hydroxylated m-HfO2(-111) (2.3 terminal OH and 2.3 μ-OH per nm²), band of the Hf-O stretch of OH bonded to two Hf (mixed with the bend of OH bonded to two Hf; the higher in wavenumber of 2 such; one mode per cell) at the reacting site after the step O-H* + HfCl4 → O-HfCl3* + HCl, 1.3 nm² surface cell by r²SCAN+rVV10 (remark: such values missed their lab check in r2SCAN+rVV10; the product may have lower forms; less sure, as it couples to atoms that were held) => harmonic frequency 606 1/cm
one H2O molecule on free-standing monolayer h-BN with a triangular 16-atom hole (ten B and six N) whose 12 rim atoms are replaced by O, physisorbed on the upper side of the relaxed defect, whose two faces are inequivalent by r²SCAN+rVV10 => maximum atomic displacement in the sheet 0.10 Å, total magnetic moment μ_tot (spin contribution) 0.00 μB